Calculated properties

We ran DFT (r2SCAN) on YPtGa6 (space group P4/mmm) and found that its interband contribution to ε2 at 3 eV is 18 and its interband contribution to ε2 at 5 eV is 7.1. We ran DFT (r2SCAN) on tetragonal intermetallic Ba2CaPt4Sn3 (space group P-4m2, #115) and found that its number of electrons in occupied 5p states per Sn atom is 3.1 and its centre of gravity of the occupied Sn 5p states with respect to the Fermi energy is -2.95 eV. We ran DFT (r2SCAN) on rhombohedral Ba4ScWReO12 (space group R3m, #160) and found that its average net Bader charge per Ba atom is 1.62 e, its average net Bader charge per Sc atom is 2.09 e, its average net Bader charge per W atom is 3.09 e, its average net Bader charge per Re atom is 3.08 e and its average net Bader charge per O atom is -1.23 e. We ran hybrid DFT (HSE06) on rhombohedral K3CePu3Se8 (potassium cerium plutonium selenide) (space group R-3m, #166) and found that its theoretical minimum direct band gap is 0.48 eV.